Simulation summary

- CrIr3 (space group Pm-3m, cubic), +1% uniaxial strain along [111]: r2SCAN net moment 0.3 μB/atom
- ScHfRuCo (space group F-43m, cubic): MACE-MPA-0 (machine-learned potential) bulk modulus 155 GPa
- Ga2Al2S2Te3Se (space group P1, triclinic): r2SCAN hole mass (harmonic mean over directions) 0.545 m_e, highest zone-centre vibration of the computed cell 468.6 cm⁻¹, energy of mixing from GaAlSSe2 and GaAlSTe2 in the Cc structure 11.01 meV/atom
- IrInO4 (space group I4_1md, tetragonal), on the lattice of IrAlO4: PBEsol density of states within about 0.4 eV of the Fermi level 0.440 states/eV per atom
- Ba4BiTeSBr (space group I-4m2, tetragonal): r2SCAN mean electron mass 0.38 m_e
- Y2ZrC3 (space group I4/mmm, tetragonal): PBEsol lowest optical phonon at the zone centre (negative if imaginary) 141.1 cm⁻¹
- HfPtZnCu (space group I-4m2): PET-MAD-S 1.6 (machine-learned potential) shear modulus (Hill average) 35.05 GPa, Young's modulus (Hill average) 97.98 GPa, elastic constant C11 177.1 GPa, elastic constant C12 161.7 GPa, elastic constant C13 135.2 GPa, elastic constant C33 222.8 GPa
- zinc-blende BeSe, -0.5% biaxial strain in the (001) plane: MGGAC calculated smallest direct gap 6.202 eV; vs measured: unstrained BeSe (zincblende, F-43m): smallest direct gap 5.5 eV (direct gap at zone centre)
- In3Au4Zn (space group P4/mmm): r2SCAN volume 19 Å³/atom
- Ag2Zn2In2Se5S (space group P1, triclinic): r2SCAN mean distance from Se to its 4 nearest neighbours 2.579 Å
- Ba3MgO4 (space group Cmmm, orthorhombic): r2SCAN+D3(BJ) hole mass (harmonic mean over directions) 0.855 m_e
- ScPtGa (space group P-6m2): PBEsol (remark: without LO-TO splitting) top optical phonon 239 cm-1
- TiGeO4 (space group I-4m2, tetragonal): optB88-vdW volume 11 Å³/atom
- InGa2 (space group I4/mmm, tetragonal), on the lattice of InSn2: r2SCAN Drude plasma energy (mean over directions) 8.059 eV, Drude plasma energy (in the basal plane) 8.686 eV, Drude plasma energy (along c) 6.627 eV, resistivity times mean free path, ρλ (mean over directions) 9.353 10⁻¹⁶ Ω m², resistivity times mean free path, ρλ (in the basal plane) 8.094 10⁻¹⁶ Ω m², resistivity times mean free path, ρλ (along c) 13.57 10⁻¹⁶ Ω m²
- Cd4SnSe2Te3 (space group R3m, rhombohedral): PBEsol (remark: without LO-TO splitting) top optical phonon 156 cm-1
- montroydite (HgO) (space group Pnma), -2% biaxial strain in the (001) plane: HSE06+D3 (remark: without LO-TO splitting) top optical phonon 611 cm-1